monoclinic tungsten diarsenide (C2/m), neutral interstitial Au atom (Au_i), periodic cell with 36 atoms by HSEsol -> density of states within about 0.4 eV of the Fermi level 0.269 states/eV per atom
rhombohedral Pb2ScNaO6 (R3), neutral missing Pb atom (v_Pb) (site 1 of 2), 30-atom host supercell, chemical potentials taken from the elemental phases by PBEsol -> formation energy 8.13 eV
NiAuIn2 (P-3m1), (11-20) surface, 6.2 Å film by HISS -> calculated band gap 0.00 eV
In2Sn5 (Immm), (100) surface, 5.0 Å film by HSEsol -> work function 4.13 eV
cubic ordered Nb3Se0.75S0.25 (Fm-3) by SevenNet-l3i5 (machine-learned potential) -> formation energy -0.26 eV/atom
rhombohedral ScLaSe2(11-20) (R-3m), 4.0 Å thick by PBEsol (remark: doubtful) -> density of states within about 0.2 eV of the Fermi level 1.021 states/eV per atom
Mg4Pb4S7Se (C2/m), neutral Pb vacancy (site 2 of 2), 32-atom cell, from the pure elements by r2SCAN -> formation energy 2.31 eV
monoclinic calcium metaniobate (C2/m) by PBEsol (remark: doubtful: the cells may differ in a second way, such as a distortion that only some of them made, so their differences needn't come from the stated change) -> calculated band gap 3.65 eV
SrMgNiGa (R3m) by PBEsol (remark: without LO-TO splitting) -> highest zone-center phonon 258 cm-1
zinc silicate-V (Imma), substitutional Au on the Si site (Au_Si), site fraction 1/4 by r2SCAN -> net spin moment of the cell 1 μB, largest spin moment on one atom 0.282 μB
orthorhombic Pt3RhNb(001) (Cmcm), 3.9 Å thick by r2SCAN -> surface energy 2.38 J/m2
RhPS (P213) by HSE06 -> density 6.209 g/cm³, mean distance to the nearest neighbour 2.201 Å, lattice constant a 5.620 Å, mean distance from P to its 4 nearest neighbours 2.284 Å [expt.: RhPS (pyrite type): density = 6.14 g/cm³ (298 K, X-ray density)]
MoTe2 (P-6m2), sheet, 1 layer by LDA -> ionization potential 5.18 eV [expt.: MoTe2 (P63/mmc): ionisation energy = 4.9 eV ((0001) face, photoemission)]
triclinic AlGa4InAs3N3 (P1) by r2SCAN (remark: doubtful: the gap is so narrow that the bands may be inverted) -> electron effective mass 0.15 m_e
monoclinic ordered In0.25Ga0.25Al0.5N (Pm), neutral missing Al atom (v_Al) (site 3 of 4), periodic cell with 32 atoms by r2SCAN (remark: doubtful: the cell, or its vacuum, may be too small for this result) -> mean outward shift of the defect site's first shell of neighbours 0.458 Å, largest shift of a host atom 0.863 Å
monoclinic In2AgMnSe3S (Cm) by MACE-MPA-0 (machine-learned potential) -> formation energy -0.43 eV/atom
tetragonal Au3Zr2Mg(101) (P4/mmm), 11.9 Å thick by r2SCAN+D3(BJ) (remark: doubtful: it includes the strain energy of another functional's geometry) -> surface energy 1.93 J/m2
monoclinic molybdenum oxytrichloride (P21/c), neutral missing Cl atom (v_Cl) (site 2 of 3), periodic cell with 40 atoms by HSE06 -> calculated widest gap near the Fermi level 1.948 eV, calculated gap between filled and empty levels 1.948 eV, net spin moment of the cell 7 μB, largest spin moment on one atom 0.701 μB
MgLa4Co (F-43m), Ir substituting for Co, 1 in 4 by LAK -> density of states within about 0.4 eV of the Fermi level 0.945 states/eV per atom
Na2Ga2O2SSe (Pm), neutral S-on-Se antisite, 32-atom cell, from the pure elements by PBEsol -> formation energy -0.37 eV
monoclinic NbZrTe4 (C2/m), freestanding sheet, 2 monolayers by v2-sregTM -> density of states within about 0.2 eV of the Fermi level 0.581 states/eV per atom
tetragonal Ni3Mg (P-4m2) by PET-OMat-S (machine-learned potential) -> elastic constant C44 77.58 GPa, Poisson's ratio (Hill average) 0.293
trigonal ordered Mg0.25Cd0.75S0.25Te0.75(11-20) (P3m1), 6.7 Å thick by HSE06 -> electron affinity 3.27 eV
rock-salt gallium phosphide (Fm-3m) by HSE06 (remark: doubtful: the k-mesh, or the interpolation on it, may be too coarse) -> density of states within about 0.4 eV of the Fermi level 0.416 states/eV per atom